First-principles data

According to r2SCAN+rVV10, the reaction Si3H8(g) + H* → SiH3* + Si2H6(g) (exchange with a surface group; the molecule's Si atom gives one of its own H atoms to the leaving group, and takes the surface's) at a surface Ge atom next to Si on Si(001) surface with a 2×1 surface unit cell and H termination (2.36 nm² slab cell) has a Si-Ge bond length of the newly formed bond in the product of 2.37 Å and a Si-H bond length of the newly formed bond in the product of 1.49 Å.
According to r2SCAN+rVV10, the reaction SiH2(g) → SiH2* (addition to dangling bonds; the Si atom bridges the two sites) at two bonded surface atoms (bare Ge and bare Ge) on otherwise hydrogen-terminated Ge(110) surface (1.36 nm² slab cell) has a newly formed Si-Ge bond length in the product (shorter of two) of 2.37 Å and a final-state Si–Ge bond length (longer of the two bonds formed) of 2.37 Å.